amorphous InGaZnO$_4$ (a-InGaZnO$_4$), Zn atom (bonded to 4 O; 2.61 Å from the defect) at interstitial H (charge +1; as a hydroxyl; nearest metals Ga at 2.5 Å, Zn at 2.5 Å, Zn at 2.5 Å, Zn at 2.6 Å and Ga at 3.0 Å) | DFT (r2SCAN) (remark: such values missed their lab check; a learned potential made the glass) | C_Q(⁶⁷Zn) 30.2 MHz | quadrupolar asymmetry parameter η$_Q$ 0.62